Computed values

With r²SCAN, we obtain for NpCuPO (space group P4/nmm) a net magnetization of 0.77 μ_B/atom.